DFT results

r²SCAN predicts that Ba_{K} in KO3Cl phase II (R3m) (1 in 7) (remark: doubtful) has a net spin moment of the cell of 1 μB.
rev-vdW-DF2 gives a neutral S vacancy (site 3 of 4) in HfSnS4 (P3m1) (24-atom cell) (remark: doubtful: the moment doesn't fit the electron count, so bands are partly filled on this k-mesh) a net spin moment of the cell of 1.138 μB and a largest spin moment on one atom of 0.169 μB.
PBEsol gives neutral V_{Ga} (next to 4 P) in Ga2AlP2As (Imm2) (30-atom cell) a net spin moment of the cell of 1.054 μB and a largest spin moment on one atom of 0.077 μB.
revPBE predicts that neutral V_{O} (next to 1 Ti) in orthorhombic perovskite barium metatitanate (30-atom cell) (remark: doubtful: the moment doesn't fit the electron count, so bands are partly filled on this k-mesh) has a net spin moment of the cell of 1.114 μB and a largest spin moment on one atom of 0.280 μB.
rSCAN predicts that neutral V_{Al} (site 1 of 5) in InAl5P6 (P3m1) (48-atom cell) (remark: doubtful: the moment doesn't fit the electron count, so bands are partly filled on this k-mesh) has a net spin moment of the cell of 1.444 μB and a largest spin moment on one atom of 0.190 μB.
r²SCAN gives a neutral As vacancy (site 5 of 6) in Ga7AlAs8 (Pm) (32-atom cell) (remark: doubtful: the moment doesn't fit the electron count, so bands are partly filled on this k-mesh) a net spin moment of the cell of 0.630 μB and a largest spin moment on one atom of 0.064 μB.
r²SCAN predicts that Bi_{Mo} (next to 4 S and 2 Se) in a sheet of MoSSe (8.33% Bi) has a net spin moment of the cell of 1 μB and a largest spin moment on one atom of 0.364 μB.
PBEsol predicts that N substituting for O (site 2 of 3) in θ-Al2O3 (C2/m) (5.56% N) has a net spin moment of the cell of 1 μB and a largest spin moment on one atom of 0.528 μB.
PBE+D3(BJ) predicts that P_{S} (site 2 of 2) in ordered MoS0.5Se1.5 (P3m1) (1 in 6) (remark: doubtful) has a net spin moment of the cell of 0.318 μB and a largest spin moment on one atom of 0.046 μB.
PBE+D3(BJ) predicts that Cl substituting for Te (site 4 of 4) in InGa3Te4 (P3m1) (under +2% of biaxial strain in the (0001) plane, 6.25% Cl) (remark: doubtful) has a net spin moment of the cell of 0.100 μB and a largest spin moment on one atom of 0.007 μB.
AM05 predicts that neutral V_{Zr} (4-fold site) in ordered Hf0.25Zr0.5Ti0.25O2 (I-4) (24-atom cell) has a net spin moment of the cell of 2 μB and a largest spin moment on one atom of 0.591 μB.
PBE gives neutral As_{S} (site 4 of 4) in Cu6Hg3As4S12 (R3) (25-atom cell) (remark: doubtful) a net spin moment of the cell of 0.447 μB and a largest spin moment on one atom of 0.062 μB.
optB88-vdW gives Ni substituting for Co (site 6 of 7) in Ir3Co7 (P3m1) (4.76% Ni) (remark: doubtful: differences from other cells or methods may come from unequal k-meshes, smearings or other settings) a net spin moment of the cell of 33.06 μB.
r²SCAN predicts that Mn_{Fe} in ferric niobate (F222) (1 in 8) has a net spin moment of the cell of 1 μB and a largest spin moment on one atom of 3.849 μB.
PBEsol predicts that N substituting for O (site 9 of 10) in Ta2NbVO10 (Pm) (10% N) (remark: doubtful) has a net spin moment of the cell of 0.143 μB and a largest spin moment on one atom of 0.076 μB.
r²SCAN predicts that P_{C} in LiC (Immm) (1 in 16) has a net spin moment of the cell of 1 μB and a largest spin moment on one atom of 0.225 μB.
optB88-vdW predicts that As substituting for O (site 4 of 10) in LaYGeO5 (Pc) (1 in 20) has a net spin moment of the cell of 1 μB and a largest spin moment on one atom of 0.626 μB.
mBJ gives P_{O} in LiAlC2O6 (R-3) (1 in 24) a net spin moment of the cell of 1 μB and a largest spin moment on one atom of 0.436 μB.
PBEsol gives neutral V_{Zn} (4-fold site) in Zn2Sn3O8 (P63mc) (26-atom cell) a net spin moment of the cell of 2 μB and a largest spin moment on one atom of 0.361 μB.
PBEsol predicts that Pb_{Al} in scandium orthoaluminate (R32) (1 in 8) has a net spin moment of the cell of 1 μB and a largest spin moment on one atom of 0.143 μB.
AM05 predicts that Bi_{Te} (site 4 of 4) in ordered Cd0.75Hg0.25Te (R3m) (1 in 16) (remark: doubtful: the moment doesn't fit the electron count, so bands are partly filled on this k-mesh) has a net spin moment of the cell of 0.554 μB and a largest spin moment on one atom of 0.189 μB.
PBEsol gives Sb_{Sn} in SnSi2O6 (C2) (1 in 4) a net spin moment of the cell of 1 μB and a largest spin moment on one atom of 0.220 μB.
PBE predicts that Sb_{S} (site 1 of 2) in tungsten sulfide selenide (P-6m2) (1 in 12) (remark: doubtful) has a net spin moment of the cell of 0.157 μB and a largest spin moment on one atom of 0.062 μB.
PBE gives a neutral Cd vacancy (next to 4 S) in Cd4S3Se (Pmm2) (32-atom cell) (remark: doubtful: the moment doesn't fit the electron count, so bands are partly filled on this k-mesh) a net spin moment of the cell of 0.888 μB and a largest spin moment on one atom of 0.121 μB.
optB88-vdW gives Bi_{Te} (site 1 of 4) in ordered W0.25Mo0.75SeTe (P3m1) (1 in 12) (remark: doubtful) a net spin moment of the cell of 0.000 μB and a largest spin moment on one atom of 0.000 μB.
PBE predicts that Sb substituting for Pt in SnPtS4 (P-3m1) (1 in 4) (remark: doubtful) has a net spin moment of the cell of 0.014 μB and a largest spin moment on one atom of 0.001 μB.
PBE0 gives P_{S} (next to 3 Ga) in ordered In0.5Ga0.5S (P-6m2) (6.25% P) (remark: doubtful) a net spin moment of the cell of 0.500 μB and a largest spin moment on one atom of 0.134 μB.
PBE gives neutral O_{i} in ordered Ba0.5Sr0.5HfO3 (Cmmm) (30-atom cell) a net spin moment of the cell of 2 μB and a largest spin moment on one atom of 1.079 μB.
PBEsol predicts that Mn_{Si} in Ge2Si (F222) (under -1% of biaxial strain in the (110) plane ({100} on the underlying cubic axes), 1 in 10) has a net spin moment of the cell of 3 μB and a largest spin moment on one atom of 3.054 μB.
PBEsol gives C_{N} (next to 1 Ga and 3 In) in ordered In0.5Ga0.5N (P3m1) (1 in 18) (remark: doubtful: the moment doesn't fit the electron count, so bands are partly filled on this k-mesh) a net spin moment of the cell of 0.778 μB and a largest spin moment on one atom of 0.164 μB.
r2SCAN+D3(BJ)-ATM gives a neutral Si vacancy in alpha-quartz SiO2 (P3221) (27-atom cell) a net spin moment of the cell of 4 μB and a largest spin moment on one atom of 0.775 μB.
revPBE+D3(BJ) gives Mg_{Li} (site 4 of 5) in Li5PCl2 (P2/m) (1 in 20) a net spin moment of the cell of 1 μB and a largest spin moment on one atom of 0.122 μB.